LAK ΔSCF on r2SCAN geometries gives a Zr atom (bonded to 5 O at 2.05 to 2.18 Å and 1 N at 2.72 Å; 2.4 Å from the defect's centre; 2.7 Å into the amorphous ZrO2 from the electrode's outer plane) at an O vacancy (1.9 Å into the amorphous ZrO2 from the electrode's outer plane) in a stack of a-ZrO2 between two TiN(001) contacts (5.2 extra O/nm²) (remark: atoms' shifts narrowly missed their lab check; one small model of the interface; a lower structure may be missing; a final state screened by an electron from the metal, up to 1 eV under the poorly screened one; the oxide's binding energies are probably too high) a Zr 3d binding energy relative to gas-phase ZrF4 (solid referenced to the Fermi level, gas to the vacuum level) of -9.38 eV.